Compound; System; Theory; Remark; Shortest interfacial N-Zr bond, adsorbate N to substrate Zr [Å]; Shortest interfacial H-Zr bond, adsorbate H to substrate Zr [Å]; Shortest interfacial Si-O bond, adsorbate Si to substrate O [Å]; Maximum change in Si–H bond length upon adsorption [Å]; Maximum change in Si–N bond length upon adsorption [Å]; Maximum change in C–N bond length upon adsorption [Å]
SiH3(NEt2) adsorbed on hydroxylated monoclinic ZrO2(-111), with 4.5 bridging OH per nm²; coverage 0.75 per nm², intact; r²SCAN+rVV10; a bond of the surface opens; 2.53; 2.01; 1.79; 0.215; 0.153; 0.024